DFT results

Task: estimate the r²SCAN result for lithium copper vanadium sulfide (Li₂CuVS₄) (space group P222).
Answer: shear modulus 9 GPa and Young's modulus E 23 GPa

Q: What does optB86b-vdW give for indium telluride (In₃Te₄) (space group R-3m)?
A: The ΔH_f is -0.3 eV atom⁻¹.